{"formula": "YNiSb", "sg": "F-43m", "xc": "HSEsol", "computed smallest valence-to-conduction band separation at the same k-point [eV]": 1.57, "computed energy gap including spin-orbit interaction [eV]": 0.39, "ρ_calc [g cm⁻³]": 7.31, "decomposition energy (negative if stable) [meV per atom]": -165}